Simulation summary

Compound, Case, Method, "R(Ga-Al) in the transition-state geometry, new bond [Å]", "R(Ga-H) in the transition-state geometry, new bond [Å]", "R(Al-H) in the transition-state geometry, bond broken [Å]", "Lower bound on ν‡ (imaginary mode, absolute value) [cm-1]"
AlN(0001) with adsorbed H, "reaction GaH(g) + H* → GaH2* (insertion in a surface bond) at a surface Al atom, fractional H surface coverage 0.75, slab supercell with 1.00 nm² surface area per side", r²SCAN+rVV10, 2.68, 1.56, 3.06, 322